According to ωB97M-V//r²SCAN+rVV10, the reaction Hf(Me2amd)3* + F* → Hf vacancy + HfF(Me2amd)3(g) (Me2amd = N,N'-dimethylacetamidinate) at a top Hf atom (originally bonded to already come out onto the surface, 6.3 Å from its site, and has 6 F) on fluorinated (-111) facet of m-HfO₂ carrying 18.3 F per square nanometre (in a rebuilt form of the surface, 1.31 nm² cell) (remark: not checked against measurements; the surface has many rebuilt forms, and lower ones may exist; the surface is metastable, as it has a lower form) has an energy required for desorption of the etch product of 4.61 eV. At the HSE06 on r²SCAN geometries level, an O atom (bonded to 1 In and 2 Ga; 3.64 Å from the defect) at interstitial H (charge -1; as a hydroxyl; nearest metals Ga at 2.2 Å, Ga at 2.3 Å, Ga at 2.6 Å, Zn at 2.7 Å and Ga at 2.8 Å) in a-InGaZnO₄ (cooling rate 270 K/ps) (remark: such values missed their lab check; a learned potential made the glass; metals trap two of the electrons, and in HSE06 such forms are almost never as stable as charge +1; includes a lasting rearrangement of the glass) shows a C_Q (e²qQ/h) of ¹⁷O of 5.55 MHz. According to r²SCAN+rVV10, N2O adsorbed on Si(111), with one H on each top Si atom (coverage 0.87 per nm², intact) (remark: at best metastable, as a reacted form is lower in r2SCAN+rVV10) has a surface deformation energy of 0.00 eV, an adsorbate strain energy (distortion/interaction analysis) of 0.00 eV, an adsorbate-surface interaction energy E_int at the adsorbed geometry of -0.14 eV, a non-local van der Waals contribution to the adsorption energy of -0.10 eV, a ΔZPE of adsorption of 0.01 eV and a largest harmonic wavenumber of the adsorbed species of 2338 cm⁻¹. At the r²SCAN molecular dynamics level, the recoil ejection of F from the surface of F/SiO₂(101) (α-cristobalite, F coverage 4.9 nm⁻²) (kick 25° from the outward normal at a random open azimuth to the F atom, which has 1 F-Si bond to the surface and is outermost, 1.63 nm² cell at 0 K) (remark: not checked against measurements; from the kinematics of one elastic head-on hit from behind, so not a sputtering threshold) shows a minimum incident He ion energy to reach the recoil threshold of 14.0 eV, a minimum incident Ne ion energy to reach the recoil threshold of 8.08 eV, a minimum incident Ar ion energy to reach the recoil threshold of 9.24 eV, a minimum incident Kr ion energy to reach the recoil threshold of 13.4 eV, a minimum incident Xe ion energy to reach the recoil threshold of 18.3 eV and a minimum electron kinetic energy needed to reach the recoil threshold of 65.7 keV. According to rev-vdW-DF2, the reaction SiHCl3* → SiHCl2* + Cl* on Mo(110) (remark: not checked against measurements) has a ΔE_rxn (species adsorbed separately) of -2.84 eV. According to r²SCAN + Landauer transport, hcp Ru (30-37)[1-210] symmetric tilt boundary (remark: this method missed its lab check; may not be converged) has a specific resistance of 0.584 fΩ m², an average electron reflection coefficient of 50.5 % and a Landauer–Büttiker conductance per unit area of 0.8658 ×10¹⁵ S/m².